Simulation summary

Task: estimate the PBEsol+DMFT result for an ultrathin sheet of Co₂MnSe₆ (space group C2/m) (2 layers).
Answer: largest paramagnetic-state d-shell local moment at long times 3.065 Bohr magnetons and instantaneous d-shell moment (maximum over sites) 3.318 Bohr magnetons

Task: estimate the PBEsol+DMFT result for the Cr₃W(110) surface (space group Fm-3m) (8.2 Å film).
Answer: largest paramagnetic-state d-shell local moment at long times 0.520 Bohr magnetons, instantaneous d-shell moment (maximum over sites) 2.202 Bohr magnetons and quasiparticle mass renormalisation 1.335

Task: estimate the PBEsol+DMFT result for the (11-20) surface of Fe5Pt (space group R-3m) (5.8 Å film) (remark: not the ground state).
Answer: largest paramagnetic-state d-shell local moment at long times 2.763 Bohr magnetons and instantaneous d-shell moment (maximum over sites) 2.912 Bohr magnetons

Q: What does PBEsol+DMFT give for the Zn₂CoMn(100) surface (space group I4/mmm) (5.5 Å film)?
A: The largest paramagnetic-state d-shell local moment at long times is 3.622 Bohr magnetons and the instantaneous d-shell moment (maximum over sites) is 3.722 Bohr magnetons.

Task: estimate the PBEsol+DMFT result for F substituting for C (site 3 of 3) in Ta4Cr3C7 (space group R3) (14.3% F).
Answer: largest paramagnetic-state d-shell local moment at long times 1.138 Bohr magnetons and instantaneous d-shell moment (maximum over sites) 2.250 Bohr magnetons

Q: What does PBEsol+DMFT give for the point defect Mo_{Zn} in stannite ZnCu₂SiTe₄ (1 in 4)?
A: The largest paramagnetic-state d-shell local moment at long times is 1.777 Bohr magnetons and the instantaneous d-shell moment (maximum over sites) is 2.378 Bohr magnetons.

Q: What does PBEsol+DMFT give for a neutral Hf-on-V antisite in Hf2VN3 (space group P-3m1) (24-atom cell)?
A: The largest paramagnetic-state d-shell local moment at long times is 1.385 Bohr magnetons and the instantaneous d-shell moment (maximum over sites) is 2.136 Bohr magnetons.

Q: What does PBEsol+DMFT give for the point defect Mn_{Si} (site 1 of 7) in 21R-SiC (14.3% Mn)?
A: The largest paramagnetic-state d-shell local moment at long times is 2.224 Bohr magnetons and the instantaneous d-shell moment (maximum over sites) is 2.739 Bohr magnetons.